{"compound": "Ru2PtCuAl2", "space_group": "P4/mmm", "system": "Pd substituting for Pt, 1 in 4", "method": "DFT-PBEsol", "DOS within ~0.4 eV of EF [states/eV per atom]": 0.817}
{"compound": "barium palladium bismuth phosphide (BaPd4BiP2)", "space_group": "P4/mmm", "system": "lead incorporated on the bismuth sublattice, on 1 of 4 sublattice sites", "method": "DFT-r2SCAN", "DOS within ~0.4 eV of EF [states/eV per atom]": 0.587}